aqueous [CrF4(OH)(H2O)]²⁻, octahedral, quartet
functional: B3LYP-D4/C-PCM with no outer waters
highest harmonic wavenumber: 3822 cm-1

gaseous WHCl3, name: trichlorohydridotungsten
functional: B2GP-PLYP-D3(BJ)//ωB97X-D3(BJ)
remark: not checked against measurements
vertical ionization energy: 8.30 eV
adiabatic ionization energy: 8.11 eV
vertical electron affinity: 1.30 eV
adiabatic electron affinity: 1.78 eV
anion vertical detachment energy: 2.46 eV

Si$_{30}$C$_{10}$O$_{55}$H$_{30}$ model of organosilicate glass (SiCOH) with a methyl-to-silicon ratio of 1:3, reaction Si-CH3 + HF → Si-F + CH4 of one molecule with one Si-CH3 bond, single site chosen for a low-energy transition state: bond length 1.83 Å, Si under attack with 3 O and 1 C neighbors, departing C with 3 H and 1 Si neighbors and angles to the bond of 109°, 111° and 113°
functional: rev-vdW-DF2 on r2SCAN+rVV10 geometries
remark: the same calculation in r2SCAN+rVV10 missed its lab check on reaction energies; the glass is a bond-switching model
reaction energy (from the free gas and the empty glass, with the by-product removed to the gas, negative if favourable): -1.35 eV

wurtzite Al$_{0.75}$Sc$_{0.25}$N with 8.33% B on the cation sublattice, 0% biaxially strained (0001) film, disorder represented by a single Al$_{32}$Sc$_{12}$B$_{4}$N$_{48}$ SQS, concerted polarization flip through the flat-layered hexagonal structure
functional: r²SCAN
spontaneous polarization (half the charge switched along c): 122.4 μC/cm²

MoO(CH$_{3}$)Cl on Mo(110)
functional: rev-vdW-DF2
remark: this method missed its lab check; some starts fell apart, so it may be short-lived
formation energy (against Mo(s), CH4(g), HCl(g), H2O(g) and H2(g)): -2.09 eV

loss of one O atom from adsorbed O$_{3}$ to the Rh(111) surface, leaving O$_{2}$* and O*, at an oxygen precoverage of 9.9 atoms per nm², in-plane cell area 1.01 nm²
functional: optB88-vdW//rev-vdW-DF2
remark: the same calculation in rev-vdW-DF2 missed its lab check on clean surfaces' barriers; the layer rearranges into a higher form than its reference, and a lower one may exist; it may split as it lands; the saddle has no imaginary mode on a rigid slab; the search may have missed a lower arrangement of the layer
activation barrier from the adsorbed reactant: 0.16 eV

bare Si(100), with buckled dimers (p(2×2)), one impact of a neutral 35 eV Ar atom, incident along the normal, aimed at a point 0.1 Å from the highest Si atom, on a line that passes 0.10 Å from Si at the top and 1.82 Å from Si 1.4 Å below the top, slab at 0 K, depths below the host's highest atom, negative above it
functional: r2SCAN molecular dynamics
remark: one trajectory, not a mean
kinetic energy of the slab (at 1 fs): 0.00 eV
kinetic energy of the slab (at 6 fs): 0.00 eV
kinetic energy of the slab (at 11 fs): 0.01 eV
kinetic energy of the slab (at 16.2 fs): 0.22 eV
kinetic energy of the slab (at 22 fs): 7.41 eV
kinetic energy of the slab (at 42 fs): 26.42 eV

non-crystalline Ga-Zn oxide of metal composition Ga:Zn = 1:1, O atom (bonded to 3 Ga at 1.84 to 1.89 Å), quenched, defect-free, sample ID 2
functional: LAK on r2SCAN geometries
remark: such values missed their lab check; a learned potential made the glass
quadrupole coupling C_Q of ¹⁷O: 5.74 MHz

a-HfO$_{2}$ slab with 6.7 surface OH per nm², reaction MoO2Br2 → MoO2Br* + Br*, 1.19 nm² periodic slab, gas held at 10 Pa
functional: transition-state theory on r2SCAN+rVV10
remark: this method missed its lab check on sticking probabilities; a lower path may exist; one patch of a glass that a learned potential made; other bonds change too; the saddle may be that of another motion; with estimated vibrations
log10 of the prefactor of the reaction from the adsorbed state in s⁻¹ (250 °C): 13.0
log10 of the rate constant of the reaction from the adsorbed state in s⁻¹ (250 °C): 6.6

splitting of surface-bound CH$_{3}$Cl into surface-bound CH$_{3}$ and one chlorine adatom on the silicon/titanium-terminated (131) face of C54 TiSi$_{2}$ (a-axis shortest, c-axis longest)
functional: RPBE//rev-vdW-DF2
activation barrier from the adsorbed reactant: 0.55 eV
energy of the transition state relative to the gas-phase reactant: 0.19 eV

ZnTe [F-43m], CTB on (111), rotational twin, n-type, carrier concentration 10×10^20 cm^-3
functional: r²SCAN
remark: not checked against measurements
fault energy: 9.3 mJ/m²

dissociative electron ionisation of an isolated LuH$_{2}$ molecule giving neutral LuH, H⁺ and 2 outgoing electrons
functional: PBE0-D3(BJ)//ωB97X-D3(BJ)
remark: not checked against measurements
thermochemical threshold energy at 0 K: 15.96 eV

Cl-covered Cu(111) (4.6 Cl atoms per nm² on the terrace), etch step *CuCl + *Cl → CuCl2(g) (the Cu is an adatom, and takes Cl from the terrace), surface area of 0.88 nm² per cell
functional: r2SCAN+rVV10
zero-point correction to the activation barrier: -0.01 eV

180° domain wall on the (11-20) plane in wurtzite Al$_{0.583}$Sc$_{0.208}$Y$_{0.208}$N, armchair IDB, one random alloy configuration, 240 sites
functional: HSE06 on r2SCAN+rVV10 geometries
remark: not checked against measurements
wall energy: 171 mJ/m²
mean barrier for the wall to move one step, held flat: 132 mJ/m²

AlB2-type TaB$_{2}$
functional: RPBE + Boltzmann transport
remark: the same calculation in r2SCAN missed its lab check
phonon-limited resistivity at 373 K (along a): 15.9 μΩ cm
phonon-limited resistivity at 373 K (along c): 15.7 μΩ cm
phonon-limited resistivity at 373 K (averaged over directions): 15.8 μΩ cm

the aqueous cleavage of the Si-Si bond of Si(SiH3)(OH)2-SiH3 (a cluster model of silicon) by F⁻, 3 further explicit waters, etchant at 1 mol/L, associative path
functional: ωB97M-V/C-PCM//B3LYP-D4
remark: this method missed its lab check
Gibbs energy of the product complex relative to the separated reactants (25 °C): -92.0 kJ/mol

α-cristobalite SiO$_{2}$(101) (Si-H coverage 4.9 nm⁻²), reaction Ru(tmm)(CO)3 → Ru(tmm)(CO)2* + CO (Ru(tmm)(CO)3 = tricarbonyl(trimethylenemethane)ruthenium), 1.63 nm² periodic slab, gas held at 10 Pa
functional: transition-state theory on HSE06-D3(BJ)//r2SCAN+rVV10
remark: r2SCAN+rVV10 missed its lab check on sticking probabilities; a higher saddle may lie on the way
Arrhenius activation energy of the reaction from the adsorbed state (250 °C): 1.86 eV
log10 of the rate constant of the reaction from the adsorbed state in s⁻¹ (250 °C): -4.1
log10 of the reaction probability per collision (250 °C): -17.3

CH2CHC adsorbed on Si-terminated tetragonal MoSi2(112)
functional: r2SCAN+rVV10//rev-vdW-DF2
remark: the same calculation in rev-vdW-DF2 missed its lab check
formation energy (against CH4(g) and H2(g)): 2.83 eV

Ru(0001), with a quarter layer of O in hcp hollows (2×2), C atom (bonded to 2 C and S) of intact adsorbed PhSH, coverage 0.99 per nm²
functional: r2SCAN ΔSCF on r2SCAN+rVV10 geometries
remark: not checked against measurements; at best metastable, as a reacted form is lower
core-level C 1s binding-energy shift (relative to C bonded to 2 C and S in gaseous PhSH, after adding the adsorbate-free surface's work function): -1.19 eV
initial-state part of the C 1s shift (relative to C bonded to 2 C and S in gaseous PhSH, after adding the adsorbate-free surface's work function): 0.93 eV
final-state (screening) part of the C 1s shift (relative to C bonded to 2 C and S in gaseous PhSH, after adding the adsorbate-free surface's work function): -2.12 eV

non-crystalline In-Zn oxide of metal composition In:Zn = 1:1, O atom (neighbours In at 2.11 Å (which has 5 O), In at 2.30 Å (6 O), In at 2.31 Å (6 O), Zn at 2.45 Å (5 O)), sample 2, generated by quenching, no defect introduced, smeared by 1 eV, energy axis anchored to the peak position measured for ZnO
functional: r2SCAN with half a core hole
remark: such values missed their lab check; a learned potential made the glass
onset of the O K-edge absorption (where the cross-section reaches 0.25 Mb): 530.56 eV
centroid of the O K-edge absorption (over 528 to 548 eV): 537.55 eV
peak energy of the O K-edge absorption (1st of 2 peaks): 533.0 eV
peak energy of the O K-edge absorption (2nd of 2 peaks): 537.5 eV

clean W(110) surface, tetrakis(dimethylamido)hafnium adsorbed on a full inhibitor layer of p-toluidine (bound by toluidine → C7H8N* + ½ H2; 2.0 per nm²), A = 1.48 nm² per cell
functional: transition-state theory on rev-vdW-DF2//r2SCAN+rVV10
remark: not checked against measurements; with estimated vibrations
Arrhenius activation energy of molecular desorption (250 °C): 0.71 eV
log10 of the rate constant of molecular desorption in s⁻¹ (150 °C): 10.6
log10 of the rate constant of molecular desorption in s⁻¹ (250 °C): 12.2

aqueous-phase reaction of HF with SiH(SiH$_{3}$)(OH)-SiH$_{3}$ (Si cluster model) that breaks the Si-Si bond, with 3 extra explicit water molecules and 1 M etchant, via an associative route
functional: ωB97M-V/SMD//B3LYP-D4
remark: this method missed its lab check
electronic energy of the reactant complex relative to the separated reactants: -31.6 kJ/mol
electronic energy of the first transition state relative to the separated reactants (Si-F forms and 2 H transfers): 1.9 kJ/mol
electronic energy of the intermediate relative to the separated reactants (adduct): -1.6 kJ/mol
electronic energy of the second transition state relative to the separated reactants (Si-Si breaks and 2 H transfers): 33.7 kJ/mol
electronic energy of the product complex relative to the separated reactants: -140.5 kJ/mol

gaseous ZrCl3(OSiH3), name: trichloro(siloxo)zirconium
functional: CCSD(T)//ωB97X-D3(BJ)
remark: not checked against measurements
vertical ionization energy: 11.75 eV
adiabatic ionization energy: 10.98 eV
vertical electron affinity: 0.40 eV
adiabatic electron affinity: 1.22 eV
anion vertical detachment energy: 2.09 eV

an isolated pair of neutral Os and Au atoms, lowest electronic state found, head-on collision, by centre-of-mass energy
functional: scalar-relativistic PBE0
remark: not checked against measurements; lacks spin-orbit coupling, which matters here
distance of closest approach (at 1 eV): 2.009 Å
distance of closest approach (at 3 eV): 1.914 Å
distance of closest approach (at 10 eV): 1.734 Å
distance of closest approach (at 30 eV): 1.513 Å
distance of closest approach (at 100 eV): 1.249 Å